{"formula": "ligand-exchange intermediate for Nb(CH₃O)₅(g) + SiH₂Cl₂(g) → Nb(CH₃O)₄Cl(g) + SiH₂ClOCH₃(g)", "case": "S = 0, new bonds formed and old bonds not yet broken", "xc": "ωB97X-D3(BJ)", "d(Nb–O) for the bond broken by the reaction [Å]": 2.13, "Mayer bond order (MBO) of the Nb–O bond cleaved during the reaction": 0.40, "d(Si–Cl) for the bond broken by the reaction [Å]": 2.17, "Mayer bond order (MBO) of the Si–Cl bond cleaved during the reaction": 0.83, "Nb–Cl distance (bond formed in the reaction) [Å]": 2.68, "Mayer bond index of the Nb-Cl bond that the reaction creates": 0.46}
{"formula": "homogeneous gas-phase silylation step Nb(CH₃O)₅ + SiH₄ → Nb(CH₃O)₄(SiH₃) + CH₃OH", "xc": "ωB97X-D3(BJ)", "Nb–O interatomic distance for the bond that reacts in the first reactant [Å]": 1.90, "first-reactant Mayer bond order for the Nb–O bond that undergoes reaction": 0.96, "atomic charge of Nb in the first reactant from Hirshfeld population analysis [e]": 1.00, "H–Si interatomic distance for the bond undergoing reaction in the second reactant [Å]": 1.48, "Mayer bond index for the H-Si bond that reacts in the second reactant": 0.96}
{"formula": "gaseous Nb(OH)", "case": "name: hydroxoniobium", "xc": "ωB97X-D3(BJ)", "R_Nb–O [Å]": 1.908}
{"formula": "second TS in the Nb-O bond-breaking reaction of the Nb₂O₅ model cluster NbO(OH)₂-ONbO(OH)₂ with HF₂⁻(aq)", "case": "3 further explicit waters, etchant at 1 mol/L, a path on which the metal first binds the new group; at this point: Nb-F forms", "xc": "B3LYP-D4/C-PCM", "interatomic distance r(Nb-O) for the bond to the departing group [Å]": 1.930, "imaginary frequency (absolute value) [cm⁻¹]": 100, "r(Nb–F, forming) [Å]": 3.041, "angle of the bond being formed to the leaving-group bond [deg]": 82}
{"formula": "gaseous NbOF", "case": "name: fluorooxoniobium", "xc": "ωB97X-D3(BJ)", "R_Nb–O [Å]": 1.683, "R_Nb–F [Å]": 1.902, "F–Nb–O valence angle [deg]": 119}
{"formula": "gaseous Nb(O)Me⁺", "case": "doublet, cation of: methyloxoniobium", "xc": "ωB97X-D3(BJ)", "R_Nb–O [Å]": 1.643, "R_Nb–C [Å]": 2.106, "C–Nb–O valence angle [deg]": 107}
{"formula": "gaseous Nb(O)H2⁻", "case": "triplet, anion of: dihydridooxoniobium", "xc": "ωB97X-D3(BJ)", "R_Nb–O [Å]": 1.722, "Nb–H distance (center to ligand) [Å]": 1.897, "θ_H-Nb-H [deg]": 125, "H–Nb–O valence angle [deg]": 117}